Computed values

With MS2, we obtain for the point defect As_S in Mo1 S2 Se2 W1 in P-6m2 (with 25% arsenic and +1.5% equibiaxial strain parallel to (0001) in the ordered crystal's frame) (remark: doubtful) a net μ_spin per cell of 0.147 Bohr magnetons and a max. atomic spin moment ms of 0.096 Bohr magnetons.
With r2SCAN+D3(BJ), we obtain for the point defect N_O in tin monoxide in Pmn21 (substituted fraction x = 1/16) (remark: doubtful: the moment doesn't fit the electron count, so bands are partly filled on this k-mesh) a net μ_spin per cell of 0.777 Bohr magnetons and a max. atomic spin moment ms of 0.203 Bohr magnetons.